First-principles data

Crystal & System & Theory & Remark & Result \\
\hline
methylated amorphous SiO2 (a model of SiOCH), with 2.8 Si-CH3 and 1.4 OH per nm² & inhibitor layer of methanesulfonic acid (bound by MeSO3H + OH* → CH3SO3* + H2O), 1.45 nm² cell & rev-vdW-DF2//r2SCAN+rVV10 & r2SCAN+rVV10 missed its lab check on layers' densities and losses; another form might fill its gaps; one patch of a glass that a learned potential made; the slab may have a lower form & differential adsorption reaction energy per molecule, 0 → 0.7 molecules/nm² (negative = exothermic) -0.20 eV; differential adsorption reaction energy per molecule, 0.7 → 1.4 molecules/nm² (negative = exothermic) 0.88 eV \\
Al2O3(0001) (α phase, clean surface) & ordered monolayer of the sulfonic acid C10H5F17O3S (R-SO3H → RSO3* + H*, R = 1H,1H,2H,2H-perfluorodecyl, H* on a surface anion) & r2SCAN+rVV10 on rev-vdW-DF2 geometries & not checked against measurements; a small difference, which magnifies errors & differential reaction energy per molecule from 2.56 to 3.41 molecules/nm² (negative = favorable) -3.9 eV \\
a-HfO2 with an OH site density of 6.7 sites/nm² & inhibitor layer of 1,3-dimethylimidazol-2-ylidene (bound by IMe + H* → C5H9N2*), 1.19 nm² periodic slab model & ωB97M-V//r2SCAN+rVV10 & r2SCAN+rVV10 missed its lab check on layers' densities and losses; one more molecule would fit; one patch of a glass that a learned potential made & differential adsorption reaction energy per molecule, 0 → 0.8 molecules/nm² (negative = exothermic) -1.84 eV; differential adsorption reaction energy per molecule, 0.8 → 1.7 molecules/nm² (negative = exothermic) -1.03 eV \\
bare rutile TiO2(110) & ordered monolayer of the phosphonic acid C12H27O3P (R-PO(OH)2 → RPO3H* + H*, R = dodecyl, H* on a surface anion) & r2SCAN+rVV10 on rev-vdW-DF2 geometries & not checked against measurements; sensitive to the slab's thickness; a small difference, which magnifies errors; at one density or more, protons moved, so the layer isn't quite the equation's product & differential reaction energy per molecule from 2.61 to 3.49 molecules/nm² (negative = favorable) -2.9 eV \\
Mo (110), bare & inhibitor layer of CF3C2H4SH (bound by CF3C2H4SH → C3H4SF3* + ½ H2), 1.54 nm² periodic slab model & rev-vdW-DF2//r2SCAN+rVV10 & r2SCAN+rVV10 missed its lab check on layers' densities and losses; its electronic state is in doubt & differential adsorption reaction energy per molecule, 3.9 → 4.6 molecules/nm² (negative = exothermic) -2.37 eV; differential adsorption reaction energy per molecule, 4.6 → 5.2 molecules/nm² (negative = exothermic) -1.50 eV; differential adsorption reaction energy per molecule, 5.2 → 5.9 molecules/nm² (negative = exothermic) -1.23 eV; differential adsorption reaction energy per molecule, 5.9 → 6.5 molecules/nm² (negative = exothermic) 1.80 eV \\
bare W(110) & ordered monolayer of the carboxylic acid C13H26O2 (R-COOH → RCOO* + ½ H2, R = dodecyl) & rev-vdW-DF2 & not checked against measurements; a small difference, which magnifies errors; at one density or more, a carboxylate has bent over, and binds through its carbon too; at one density or more, a packing with broken molecules is lower, so the layer may not last & differential reaction energy per molecule from 3.54 to 4.04 molecules/nm² (negative = favorable) -1.9 eV \\
bare Ru(0001) & ordered monolayer of the sulfonic acid C4H10O3S (R-SO3H → RSO3* + ½ H2, R = butyl) & optB88-vdW on rev-vdW-DF2 geometries & not checked against measurements; a small difference, which magnifies errors & differential reaction energy per molecule from 3.17 to 3.97 molecules/nm² (negative = favorable) -2.2 eV; differential reaction energy per molecule from 3.97 to 4.54 molecules/nm² (negative = favorable) -2.6 eV \\
Cu2O(100) with 5.6 bridging OH per nm² (a model of copper's native oxide) & inhibitor layer of butylphosphonic acid (bound by BuPO3H2 + OH* → PC4H10O3* + H2O), 1.43 nm² cell & rev-vdW-DF2//r2SCAN+rVV10 & r2SCAN+rVV10 missed its lab check on layers' densities and losses & differential adsorption reaction energy per molecule, 0 → 0.7 molecules/nm² (negative = exothermic) -0.78 eV; differential adsorption reaction energy per molecule, 0.7 → 1.4 molecules/nm² (negative = exothermic) -1.36 eV; differential adsorption reaction energy per molecule, 1.4 → 2.1 molecules/nm² (negative = exothermic) -0.97 eV; differential adsorption reaction energy per molecule, 2.1 → 2.8 molecules/nm² (negative = exothermic) -1.30 eV; differential adsorption reaction energy per molecule, 2.8 → 3.5 molecules/nm² (negative = exothermic) -1.23 eV; differential adsorption reaction energy per molecule, 3.5 → 4.2 molecules/nm² (negative = exothermic) -1.22 eV \\
bare (100) surface of TiN & ordered monolayer of the alkyne C14H26 (R-C≡CH → RCC* + ½ H2, R = dodecyl) & optB88-vdW on rev-vdW-DF2 geometries & not checked against measurements; a small difference, which magnifies errors & differential reaction energy per molecule from 3.20 to 3.74 molecules/nm² (negative = favorable) -1.5 eV; differential reaction energy per molecule from 3.74 to 4.48 molecules/nm² (negative = favorable) -1.9 eV \\
a-Si3N4 surface bearing 4.3 NH2 groups and 4.3 NH groups per nm² & inhibitor layer of butylamine (bound by BuNH2 → C4H11N*), 1.16 nm² periodic slab model & r2SCAN+rVV10 & this method missed its lab check on layers' densities and losses; another form might fill its gaps; one patch of a glass that a learned potential made; sensitive to the site; the slab has a lower form & differential adsorption reaction energy per molecule, 0.9 → 1.7 molecules/nm² (negative = exothermic) -0.66 eV; differential adsorption reaction energy per molecule, 1.7 → 2.6 molecules/nm² (negative = exothermic) 0.39 eV \\
hydroxylated monoclinic ZrO2(-111), with 4.5 bridging OH per nm² & inhibitor layer of bis(dimethylamino)dimethylsilane (bound by SiMe2(NMe2)2 + H* → SiC4H12N* + C2H7N), 1.33 nm² cell & ωB97M-V//r2SCAN+rVV10 & r2SCAN+rVV10 missed its lab check on layers' densities and losses & differential adsorption reaction energy per molecule, 0 → 0.8 molecules/nm² (negative = exothermic) -1.71 eV; differential adsorption reaction energy per molecule, 0.8 → 1.5 molecules/nm² (negative = exothermic) -1.80 eV; differential adsorption reaction energy per molecule, 1.5 → 2.3 molecules/nm² (negative = exothermic) -1.73 eV; differential adsorption reaction energy per molecule, 2.3 → 3 molecules/nm² (negative = exothermic) 0.40 eV \\
pristine (001) facet of monoclinic-phase WO3 & ordered monolayer of the amine C6H7N (R-NH2 → RNH2*, R = phenyl) & optB88-vdW on rev-vdW-DF2 geometries & not checked against measurements; a small difference, which magnifies errors & differential reaction energy per molecule from 1.84 to 3.69 molecules/nm² (negative = favorable) -1.8 eV \\
Cu (111), bare & inhibitor layer of ethanol (bound by EtOH → C2H5O* + ½ H2), 1.48 nm² periodic slab model & r2SCAN+rVV10 & this method missed its lab check on layers' densities and losses & differential adsorption reaction energy per molecule, 4 → 4.7 molecules/nm² (negative = exothermic) -0.37 eV; differential adsorption reaction energy per molecule, 4.7 → 5.4 molecules/nm² (negative = exothermic) -0.08 eV \\
bare (0001)-oriented cobalt surface & ordered monolayer of the phosphonic acid C11H25O3P (R-PO(OH)2 → RPO3H* + ½ H2, R = undecyl) & rev-vdW-DF2 & not checked against measurements; a small difference, which magnifies errors & differential reaction energy per molecule from 3.17 to 3.81 molecules/nm² (negative = favorable) -2.4 eV; differential reaction energy per molecule from 3.81 to 4.76 molecules/nm² (negative = favorable) -3.0 eV \\
Pt (111), bare & inhibitor layer of butanethiol (bound by BuSH → C4H9S* + ½ H2), 1.67 nm² periodic slab model & RPBE//r2SCAN+rVV10 & r2SCAN+rVV10 missed its lab check on layers' densities and losses & differential adsorption reaction energy per molecule, 4.2 → 4.8 molecules/nm² (negative = exothermic) 0.35 eV; differential adsorption reaction energy per molecule, 4.8 → 5.4 molecules/nm² (negative = exothermic) 0.89 eV; differential adsorption reaction energy per molecule, 5.4 → 6 molecules/nm² (negative = exothermic) 3.06 eV \\
bare Au(111) & ordered monolayer of the carboxylic acid C5H10O2 (R-COOH → RCOO* + ½ H2, R = butyl) & r2SCAN+rVV10 on rev-vdW-DF2 geometries & not checked against measurements; without the herringbone reconstruction; a small difference, which magnifies errors & differential reaction energy per molecule from 3.92 to 4.58 molecules/nm² (negative = favorable) 0.4 eV; differential reaction energy per molecule from 4.58 to 5.49 molecules/nm² (negative = favorable) -0.6 eV \\